Within r2SCAN+rVV10, CsVTe2 (P4222) is found to have a formation energy of -0.80 eV per atom.

Cs₄AuSbCl₁₀ (I4/mmm) was studied in r2SCAN+rVV10, where its formation energy equals -1.62 eV per atom.

Within r2SCAN+U, Li3Cr2O5 (C2/m) is found to have a formation energy of -2.29 eV per atom.

NaCaC₈ (Cmmm) was studied in r2SCAN+rVV10, where its formation energy equals 0.02 eV per atom.

ZnSeO₃ (Pnma) was studied in DFT-PBE, where its formation energy equals -1.00 eV per atom. In experiments on ZnSeO3 (α), the formation enthalpy is -636.8 kJ/mol (single crystal, 298.15 K, solution calorimetry).

Within DFT-HSE06, CuBe₂AlSe₄ (Pmn2₁) is found to have a formation energy of -0.85 eV per atom.

La₁₁Hg₃N₅ (Amm2) was studied in DFT-r2SCAN, where its formation energy equals -1.00 eV per atom.

LiNbCo₂ (Fm3̄m) was studied in DFT-r2SCAN, where its formation energy equals 0.06 eV per atom.

LiBaCa₉Al (I4̄m2) was studied in DFT-r2SCAN, where its formation energy equals -0.02 eV per atom.

Within DFT-PBE, NaBaLaTe₃ (Cmcm) is found to have a formation energy of -1.45 eV per atom.

BaFe₂O₄ (Pmna) was studied in r2SCAN+U, where its formation energy equals -2.07 eV per atom.

LiHg2TiF6 (C2) was studied in r2SCAN+U, where its formation energy equals -2.74 eV per atom.

CsYZnSe3 (Cmcm) was studied in r2SCAN+rVV10, where its formation energy equals -1.67 eV per atom.

LiNi₂ZnB₂ (P6₂22) was studied in DFT-r2SCAN, where its formation energy equals -0.26 eV per atom.

Within DFT-r2SCAN, NpN (Fm-3m) is found to have a formation energy of -1.55 eV per atom. Experimentally, it has a formation enthalpy of -305 kJ/mol (298.15 K, assessed value, from vaporisation data near 2000 K, vapour pressure measurements).

Cs₂Pt (P6₃/mmc) was studied in r2SCAN+rVV10, where its formation energy equals -0.09 eV per atom.

Ti₃Sb (Pm3̄n) was studied in DFT-r2SCAN, where its formation energy equals -0.44 eV per atom.

CsRb₂Au(N₃)₂ (P4/nbm) was studied in r2SCAN+rVV10, where its formation energy equals -0.23 eV per atom.

Within r2SCAN+rVV10, Si3As4Te3 (R3m) is found to have a formation energy of 0.04 eV per atom.

K₂Cr₂NF₅ (P4/mmm) was studied in r2SCAN+U, where its formation energy equals -2.38 eV per atom.

Within DFT-PBE, Rb₃ScF₆ (Fm3̄m) is found to have a formation energy of -3.26 eV per atom.

BiSb2S2 (C2/m) was studied in r2SCAN+D4, where its formation energy equals -0.25 eV per atom.

CrSeCl (I4₁md) was studied in DFT-r2SCAN, where its formation energy equals -1.15 eV per atom.

Within r2SCAN+rVV10, Bi₂CuO₄ (I422) is found to have a formation energy of -1.00 eV per atom.

Within DFT-PBE, glaserite-type K₃LuV₂O₈ is found to have a formation energy of -2.58 eV per atom.

MgNiSi₂O₆ (C2/c) was studied in r2SCAN+U, where its formation energy equals -2.76 eV per atom.

GdNiSb (P6₃/mmc) was studied in DFT-r2SCAN, where its formation energy equals -0.88 eV per atom.

FeF₃ (R32) was studied in r2SCAN+U, where its formation energy equals -2.58 eV per atom. Measurements on FeF3 (R-3c) find a formation enthalpy of -1045 kJ/mol (298 K).

AsCl5 (P-43m) was studied in r2SCAN+D4, where its formation energy equals -0.60 eV per atom.

Within DFT-HSE06, TlPbO2Cl (C2/m) is found to have a formation energy of -0.91 eV per atom.

Within DFT-r2SCAN, Mg3AlN3 (R3m) is found to have a formation energy of -1.05 eV per atom.

BaAuBr (Pnma) was studied in r2SCAN+rVV10, where its formation energy equals -1.45 eV per atom.